half-Heusler ScRhTe, temperature: 300, doping: 20 / scattering in proportion to the density of states in r2SCAN with spin-orbit coupling / thermopower at 300 K for electron doping of 10²⁰ cm⁻³ in the DOS scattering model: -168 uV/K / thermoelectric power for 10²⁰ holes/cm³ at 300 K in the DOS scattering model: 39 uV/K
CuPt-ordered Ga0.5Al0.5As, temperature: 300, doping: 20 / scattering in proportion to the density of states in r2SCAN with spin-orbit coupling / thermopower at 300 K for electron doping of 10²⁰ cm⁻³ in the DOS scattering model: 54 uV/K / thermoelectric power for 10²⁰ holes/cm³ at 300 K in the DOS scattering model: 63 uV/K
cesium copper zirconium selenide CsCuZrSe3 in #63, temperature: 300, doping: 20 / scattering in proportion to the density of states in r2SCAN / thermopower at 300 K for electron doping of 10²⁰ cm⁻³ in the DOS scattering model: -179 uV/K / thermoelectric power for 10²⁰ holes/cm³ at 300 K in the DOS scattering model: 86 uV/K
FeSbSe in #14, temperature: 300, doping: 20 / scattering in proportion to the density of states in r2SCAN with spin-orbit coupling / thermopower at 300 K for electron doping of 10²⁰ cm⁻³ in the DOS scattering model: -308 uV/K / thermoelectric power for 10²⁰ holes/cm³ at 300 K in the DOS scattering model: 139 uV/K
RuGa3 in P42/mnm, temperature: 300, doping: 20 / scattering in proportion to the density of states in r2SCAN with spin-orbit coupling / thermopower at 300 K for electron doping of 10²⁰ cm⁻³ in the DOS scattering model: -77 uV/K / thermoelectric power for 10²⁰ holes/cm³ at 300 K in the DOS scattering model: 66 uV/K
chalcopyrite BeGeAs2, temperature: 300, doping: 20 / scattering in proportion to the density of states in r2SCAN with spin-orbit coupling / thermopower at 300 K for electron doping of 10²⁰ cm⁻³ in the DOS scattering model: -41 uV/K / thermoelectric power for 10²⁰ holes/cm³ at 300 K in the DOS scattering model: 46 uV/K
chalcopyrite BeSnAs2, temperature: 300, doping: 20 / scattering in proportion to the density of states in r2SCAN with spin-orbit coupling / thermopower at 300 K for electron doping of 10²⁰ cm⁻³ in the DOS scattering model: -44 uV/K / thermoelectric power for 10²⁰ holes/cm³ at 300 K in the DOS scattering model: 47 uV/K
hafnium nickel germanide HfNiGe in #62, temperature: 300, doping: 20 / scattering in proportion to the density of states in r2SCAN with spin-orbit coupling / thermopower at 300 K for electron doping of 10²⁰ cm⁻³ in the DOS scattering model: 25 uV/K / thermoelectric power for 10²⁰ holes/cm³ at 300 K in the DOS scattering model: 4 uV/K